First-principles data

According to DFT (r2SCAN), UHfN2 in R-3m has a formation enthalpy of -1.79 eV atom⁻¹.
According to r²SCAN+U, α-AgVO3 has a G of 10 GPa and a modulus of elasticity in tension of 27 GPa.